Simulation summary

HSE03 gives an ultrathin sheet of InSbSeTe2 (space group No. 160) (1-layer) a computed smallest direct gap of 0.981 eV.
PBEsol+D3(BJ) predicts that a neutral Li interstitial in Al2NP (space group R3m) (under +0.75% of biaxial strain in the (0001) plane (on the ordered crystal's own axes), 28-atom cell) has a computed energy separation between the highest filled and lowest empty states of 0.000 eV.
PBE+D3(BJ) gives a neutral vacant O site (next to 1 Ge and 2 Mg) in magnesium metagermanate (MgGeO3) (space group No. 12) (pure-element reservoirs, 30-atom supercell) (remark: doubtful: it includes the strain energy of another functional's geometry) a formation energy E_f of 3.77 eV.
DFT (LDA) gives NaYO2 (space group R-3m) (remark: doubtful: it includes the strain energy of another functional's geometry) a ΔHf of -3.14 eV/atom.
DFT-PBE predicts that the (11-20) facet of ordered Hg0.5Mg0.5Se0.5Te0.5 (space group No. 160) (11.2 Å thick film) has a computed smallest direct gap of 1.124 eV.
DFT (LDA) gives the (0 0 1) facet of ordered Ge0.5Si0.5O2 (space group No. 4) (7.0 Å thick film) a VBM depth below vacuum of 8.06 eV.
DFT-r2SCAN gives WReO6 (space group No. 123) (remark: doubtful) a D(E) averaged from about 0.4 eV below to about 0.4 eV above EF of 0.167 states/eV per atom.
DFT-r2SCAN gives a sheet of SnPtSeS3 (remark: doubtful) an electron affinity χ of 4.74 eV.
DFT-PBE gives Fe2GeSi (space group P21) a D(E) averaged from about 0.2 eV below to about 0.2 eV above EF of 0.839 states/eV per atom, a spin polarisation near the Fermi level of -66.97 % and a highest spin moment of any atom of 1.099 Bohr magnetons.
SevenNet-l3i5 (machine-learned potential) predicts that ordered Cd2Sn0.5Si0.5O4 (space group No. 10) (remark: doubtful: the cell and its end members may not have kept one structure) has a mixing energy relative to Cd2SnO4 and Cd2SiO4 in the Pbam structure of 20.90 meV atom⁻¹.
DFT-HSE06 predicts that the (11-20) facet of KYS2 (space group No. 166) (8.1 Å thick film) has a computed smallest direct gap of 3.537 eV.
PBE+D4 predicts that the (1 1 0) facet of SrCaSbI (space group No. 123) (6.6 Å thick film) has an electron affinity χ of 3.05 eV.
DFT-r2SCAN predicts that the (0001) facet of ε-elemental iron (15.4 Å thick film) (remark: doubtful) has an E_vac − EF of 5.23 eV. In the lab, Fe (bcc, Im-3m) shows a work function of 4.7 eV (photoelectric).
DFT-PBEsol predicts that the (1 1 1) facet of fluorite-type PtSn2 (7.6 Å thick film) (remark: doubtful: it includes the strain energy of another functional's geometry) has a surface energy γ of 0.63 J/m2.
SevenNet-0+D3(BJ) (machine-learned potential) predicts that a neutral vacant Mg site in LiNbO3-type magnesium metasilicate (pure-element reservoirs, 40-atom supercell) has a formation energy E_f of 7.84 eV.
DFT-PBE predicts that a Nb substitutional on Zr in cubic manganese hexafluorozirconate (space group No. 225) (1 in every 4 substituted) (remark: doubtful) has a total magnetization of the cell of 19 Bohr magnetons and a highest spin moment of any atom of 4.916 Bohr magnetons.